First-principles data

compound, symmetry, system, method, LDA decomposition energy (compound minus competing-phase mixture) [meV per atom]
BaBeSi, P6_3/mmc, compare: mixture, LDA against the same mixture, 152
CaMg2Al20, P4/nmm, compare: mixture, LDA against the same mixture, 21